Simulation summary

Compound & Space group & System & Functional & Remark & DOS within ~0.4 eV of E$_F$ [states/eV per atom] \\
\hline
W$_2$Ta$_2$Se$_7$S & No. 6 & 2 + 2 superlattice & PBE+D3(BJ) & - & 0.350 \\
PtAu & P4/mmm & 1 + 1 superlattice & WC & doubtful & 0.810 \\